{"formula": "Al5B14Fe81 metallic glass", "xc": "DFT-r2SCAN", "remark": "a learned potential made the glass", "dens. [g cm⁻³]": 7.177, "⟨CN⟩": 12.2, "mean bond length ⟨d⟩ [angstrom]": 2.509}
{"formula": "a-Zn0.55Ga0.45O1.225", "xc": "r2SCAN with HSE06's shift", "remark": "a learned potential made the glass", "real part of the refractive index at 633 nm": 1.950}
{"formula": "amorphous Zr59Y31Ta10 oxide", "xc": "r2SCAN+rVV10", "remark": "a learned potential made the glass", "dens. [g cm⁻³]": 5.768, "E [GPa]": 129, "average number of nearest neighbors per cation": 6.52, "mean bond length ⟨d⟩ [angstrom]": 2.176, "per-atom formation energy [eV/atom]": -3.68}
{"formula": "a-Al0.49Hf0.36Y0.15O1.68", "xc": "DFT-r2SCAN", "remark": "a learned potential made the glass", "ε_s": 14.2}
{"formula": "a-Te0.5Ge0.25Sb0.25", "xc": "r2SCAN with HSE06's shift", "remark": "a learned potential made the glass; this method failed a lab check: Tauc gap, between like materials", "calculated Tauc optical gap [eV]": 0.481}
{"formula": "a-As37S63", "xc": "r2SCAN+rVV10", "remark": "a learned potential made the glass", "dens. [g cm⁻³]": 3.017, "E [GPa]": 13.5, "⟨CN⟩": 2.37, "mean bond length ⟨d⟩ [angstrom]": 2.270, "per-atom formation energy [eV/atom]": -0.0556}
{"formula": "a-La0.6Si0.4O1.7", "xc": "a learned potential", "dens. [g cm⁻³]": 4.970, "number density n [atoms/nm³]": 66.37, "coordination number averaged over all cations": 5.977}
{"formula": "a-Si0.65Al0.35OxNy (N/(N+O) = 0.54)", "xc": "DFT-r2SCAN", "remark": "a learned potential made the glass", "ε_s": 7.84}
{"formula": "a-Si0.92Al0.08OxNy (N/(N+O) = 0.45)", "xc": "r2SCAN+rVV10", "remark": "a learned potential made the glass", "dens. [g cm⁻³]": 2.730, "E [GPa]": 154, "average number of nearest neighbors per cation": 4.01, "mean bond length ⟨d⟩ [angstrom]": 1.698, "per-atom formation energy [eV/atom]": -2.01}
{"formula": "a-Ge29Si9Sn12Te50", "xc": "r2SCAN with HSE06's shift", "remark": "a learned potential made the glass; this method failed a lab check: Tauc gap, between like materials", "calculated Tauc optical gap [eV]": 0.392}
{"formula": "a-Ge22Sb12Se66", "xc": "r2SCAN+rVV10", "remark": "a learned potential made the glass", "dens. [g cm⁻³]": 4.458, "E [GPa]": 15.2, "⟨CN⟩": 2.58, "mean bond length ⟨d⟩ [angstrom]": 2.450, "per-atom formation energy [eV/atom]": -0.203}
{"formula": "a-Al0.75Hf0.1Zr0.1Si0.05O1.625", "xc": "DFT-r2SCAN", "remark": "a learned potential made the glass", "ε_s": 9.86}
{"formula": "a-Sn0.49Zn0.37W0.14O1.77", "xc": "r2SCAN with HSE06's shift", "remark": "a learned potential made the glass", "calculated Tauc optical gap [eV]": 3.04, "real part of the refractive index at 633 nm": 2.049}
{"formula": "a-Si0.58Ta0.31Sc0.11O2.1", "xc": "a learned potential", "dens. [g cm⁻³]": 3.856, "number density n [atoms/nm³]": 64.91, "coordination number averaged over all cations": 4.527}
{"formula": "a-Sn0.52In0.38Zn0.1O1.71", "xc": "DFT-r2SCAN", "remark": "a learned potential made the glass", "ε_s": 14.7}
{"formula": "amorphous Al54B46 oxynitride with 11% N", "xc": "DFT-r2SCAN", "remark": "a learned potential made the glass", "ε_s": 6.99}
{"formula": "a-As6Ge5Se79Te10", "xc": "r2SCAN with HSE06's shift", "remark": "a learned potential made the glass; this method failed a lab check: Tauc gap, between like materials", "calculated Tauc optical gap [eV]": 1.29}
{"formula": "a-Si0.64H0.23C0.08N0.05 (2.295 g/cc)", "xc": "DFT-r2SCAN", "remark": "a learned potential made the glass", "ε_s": 12.9}
{"formula": "a-Si0.78B0.22OxNy (N/(N+O) = 0.11)", "xc": "r2SCAN+rVV10", "remark": "a learned potential made the glass", "dens. [g cm⁻³]": 2.170, "E [GPa]": 63.7, "average number of nearest neighbors per cation": 3.77, "mean bond length ⟨d⟩ [angstrom]": 1.594, "per-atom formation energy [eV/atom]": -2.63}
{"formula": "a-Al0.64Zr0.36O1.68", "xc": "r2SCAN+rVV10", "remark": "a learned potential made the glass", "dens. [g cm⁻³]": 4.186, "E [GPa]": 156, "average number of nearest neighbors per cation": 5.32, "mean bond length ⟨d⟩ [angstrom]": 1.952, "per-atom formation energy [eV/atom]": -3.39}
{"formula": "a-Hf0.57La0.32Y0.11O1.785", "xc": "DFT-r2SCAN", "remark": "a learned potential made the glass", "ε_s": 21.8}
{"formula": "a-Al0.48Si0.36Hf0.16O1.76", "xc": "r2SCAN with HSE06's shift", "remark": "a learned potential made the glass", "calculated Tauc optical gap [eV]": 6.29, "real part of the refractive index at 633 nm": 1.674}
{"formula": "amorphous Hf48La47Zr5 oxide", "xc": "r2SCAN+rVV10", "remark": "a learned potential made the glass", "dens. [g cm⁻³]": 7.650, "E [GPa]": 103, "average number of nearest neighbors per cation": 6.64, "mean bond length ⟨d⟩ [angstrom]": 2.303, "per-atom formation energy [eV/atom]": -3.76}
{"formula": "amorphous B42Si29H16N13 at 2.162 g/cm³", "xc": "r2SCAN+rVV10", "remark": "a learned potential made the glass", "E [GPa]": 144, "⟨CN⟩": 4.48, "mean bond length ⟨d⟩ [angstrom]": 1.893, "per-atom formation energy [eV/atom]": -0.0583, "hydrostatic pressure P [GPa]": -1.0}
{"formula": "a-Hf0.8Ta0.15La0.05O2.05", "xc": "r2SCAN+rVV10", "remark": "a learned potential made the glass", "dens. [g cm⁻³]": 9.088, "E [GPa]": 127, "average number of nearest neighbors per cation": 6.37, "mean bond length ⟨d⟩ [angstrom]": 2.106, "per-atom formation energy [eV/atom]": -3.63}
{"formula": "a-Hf0.5Y0.5OxNy (N/(N+O) = 0.46)", "xc": "r2SCAN+rVV10", "remark": "a learned potential made the glass", "dens. [g cm⁻³]": 7.444, "E [GPa]": 130, "average number of nearest neighbors per cation": 5.71, "mean bond length ⟨d⟩ [angstrom]": 2.227, "per-atom formation energy [eV/atom]": -2.81}
{"formula": "amorphous Si36Se64", "xc": "r2SCAN with HSE06's shift", "remark": "a learned potential made the glass; this method failed a lab check: Tauc gap, between like materials", "calculated Tauc optical gap [eV]": 2.70}
{"formula": "a-C0.47Si0.27H0.26 (1.965 g/cc)", "xc": "r2SCAN+rVV10", "remark": "a learned potential made the glass", "E [GPa]": 121, "mean bond length ⟨d⟩ [angstrom]": 1.840, "per-atom formation energy [eV/atom]": 0.184, "hydrostatic pressure P [GPa]": -2.9}
{"formula": "a-As34Sb8Te58", "xc": "r2SCAN+rVV10", "remark": "a learned potential made the glass", "dens. [g cm⁻³]": 5.555, "E [GPa]": 21.3, "⟨CN⟩": 2.52, "mean bond length ⟨d⟩ [angstrom]": 2.705, "per-atom formation energy [eV/atom]": 0.0945}
{"formula": "a-La0.29Te0.71O1.855", "xc": "r2SCAN with HSE06's shift", "remark": "a learned potential made the glass", "calculated Tauc optical gap [eV]": 3.74, "real part of the refractive index at 633 nm": 2.074}
{"formula": "a-Si0.78Ge0.16Al0.06O1.97", "xc": "r2SCAN+rVV10", "remark": "a learned potential made the glass", "dens. [g cm⁻³]": 2.534, "E [GPa]": 63.0, "average number of nearest neighbors per cation": 4.01, "mean bond length ⟨d⟩ [angstrom]": 1.648, "per-atom formation energy [eV/atom]": -2.75}
{"formula": "amorphous Ta50Ti50 oxide", "xc": "r2SCAN with HSE06's shift", "remark": "a learned potential made the glass", "calculated Tauc optical gap [eV]": 4.16, "real part of the refractive index at 633 nm": 2.276}